First-principles data

With DFT-PBE, we obtain for Y6ScInN8 (space group R-3m) a CBM effective mass of 0.29 m₀. With DFT-PBE, we obtain for BiTaO4 (space group Cmc21) a CBM effective mass of 0.82 m₀.